DFT results

r2SCAN+rVV10 with HSE06 band edges run on C12H10Dy2O16 (No. 2), sulfur on the oxygen site, Wyckoff 2i, x = 0.19, y = 0.44, z = 0.43, at equilibrium with the decomposition phases finished: formation energy with Fermi level in mid gap = 1.20 eV
r2SCAN with HSE06 band edges run on LSO (Lu2SiO5), zirconium on the lutetium site, Wyckoff position 8f (0.14, 0.12, 0.84), at the chemical potential limit most favorable to the defect finished: formation energy with Fermi level in mid gap = -0.75 eV